Compound; Symmetry; Case; Method; Result
tetragonal Li6Cu4P5; I-4, no. 82; -; PBEsol; mean atomic volume 14.0 A^3/atom
CaI2; P-3m1; -; rev-vdW-DF2; mean atomic volume 39.9 A^3/atom
orthorhombic SrTeS3; P2_12_12_1, no. 19; temperature: 300; Boltzmann equation in PET-MAD, on a structure that the potential relaxed and DFT didn't; "average κL at 300 K (MLIP, BTE) 0.43 W m-1 K-1; phonon thermal conductivity in the direction of highest conductivity at 300 K from Boltzmann transport calculations with an ML potential 0.50 W m-1 K-1; smallest eigenvalue of κ_lat (ML potential, phonon BTE, T = 300 K) 0.37 W m-1 K-1; ratio of maximum to minimum directional lattice thermal conductivity at 300 K from the Boltzmann transport equation with a machine learning interatomic potential 1.35; mean phonon thermal conductivity κph at 300 K for isotopically pure material (Boltzmann transport, machine-learned force field) 0.44 W m-1 K-1; mean frequency-normalised phonon linewidth at 300 K from MLIP-based Boltzmann transport 6.1 %"
tetragonal CaCoN; P4_2/mmc, no. 131; -; r2SCAN; "largest atomic magnetic moment 1.40 μB; magnetisation μ0M 0.00 T; E(lowest non-FM order) − E(FM) -240.9 meV per magnetic atom"
monoclinic AuGeAs2Te5; P2/m, no. 10; -; r²SCAN+rVV10; magnetization M 0.00 μ_B/atom
hexagonal MgBeSi2C3; P6_3/mmc, no. 194; gap: HSE06, wavelength: 589, thickness: 500; r²SCAN with independent particles and HSE06's gap, at 589 nm; "sub-direct-gap refractive index n(589 nm) 2.73; Δn at 589 nm (for hν < direct Eg) 0.416"
tetragonal NaZnP; P4/nmm, no. 129; -; r2SCAN; "clamped-ion dielectric permittivity ε(∞) 7.86; lowest optical phonon frequency ω_opt(Γ) 117 cm^-1; max. Gamma-point phonon frequency (incl. LO/TO splitting) 321 cm^-1; average polar-mode frequency ⟨ω⟩ 203 cm^-1"
Tl3AgTe2; P21/c; -; HSE06; calculated Eg^dir 1.13 eV
CsSi4(SeH)3Se7; P1; -; r²SCAN+rVV10; calculated Eg^dir 3.08 eV
orthorhombic Hf2Zr3Ir3N; Cmcm, no. 63; -; r2SCAN; formation energy from the elements -1.12 eV/atom
hexagonal Gd3TiBi5; P6_3/mcm, no. 193; -; a learned potential, at 300 K with vibrations, on a structure that the potential relaxed and DFT didn't; finite-temperature volume V at 300 K (MLIP, vibrations included) 27.18 A^3/atom
orthorhombic PaO2(IO3); Pmn2_1, no. 31; -; r2SCAN; "clamped-ion dielectric permittivity ε(∞) 3.93; lowest optical phonon frequency ω_opt(Γ) 33 cm^-1; max. Gamma-point phonon frequency (incl. LO/TO splitting) 875 cm^-1; average polar-mode frequency ⟨ω⟩ 140 cm^-1; ionic contribution to the static dielectric constant 8.6"